DFT results

Li3YAs2, (10-10) film, about 11 Å thick (on the ordered crystal's own axes), with In for the outermost Li by DFT-PBEsol => work function φ 4.75 eV
Nb6Mo5Al (C2/m), neutral molybdenum-site vacancy (site 3 of 3), relative to the pure elements, supercell of 24 atoms by hybrid DFT (HSE06) (remark: doubtful: it includes the strain energy of another functional's geometry) => E_form 3.09 eV
In2ZrI6 (R-3) by rVV10 => electron effective mass 1.54 m_0
Cs2Rb2AgAuP2 (C2) by DFT (r2SCAN) => harmonic average of the effective mass of holes over crystal directions 1.729 m_0, shear modulus (VRH average) 7.72 GPa, modulus of elasticity (Hill average) 20.63 GPa, energy relative to the composition-weighted average of CsRbAuP and CsRbAgP in their Ama2 forms -1.050 meV per atom, Poisson's ratio νH in the Hill approximation 0.335, vL (polycrystal) 2.494 km s⁻¹
Hg3Zn2SeTe4 (010) surface (Imm2), 4.4 Å thin film by DFT-PBEsol => theoretical minimum vertical band gap 1.239 eV
BaPdP, (11-20) surface slab, slab thickness of about 8 Å, surface indexed in the ordered cell by DFT (r2SCAN) => density of states N(E) averaged over approximately EF ± 0.2 eV 0.723 states/eV per atom
perovskite CaNbO3 (001) surface, 5.5 Å thin film by mBEEF => theoretical Eg 0.00 eV
SrS2 (C2/c), (010) surface, 9.0 Å film by DFT-PBEsol => electron affinity χ 3.07 eV
Ag2InSe2S (Cc), gallium replacing indium, 1/6 substitution by DFT (r2SCAN) => density of states N(E) averaged over approximately EF ± 0.4 eV 0.523 states/eV per atom
MnNi2Al3 (110) surface (P4/mmm), 7.9 Å thin film by DFT-PBEsol => average nearest-neighbor distance 2.444 Å, separation of the film's two opposite outermost atomic planes 6.221 Å, minimum interatomic distance 2.373 Å
TiNbMo2 (P4/mmm), Fe substituting for Mo, 1 in 16 by HSEsol => density of states N(E) averaged over approximately EF ± 0.4 eV 0.880 states/eV per atom
YBi2ScO6 (P1) by AM05 (remark: doubtful: it includes the strain energy of another functional's geometry) => E_f -2.33 eV/atom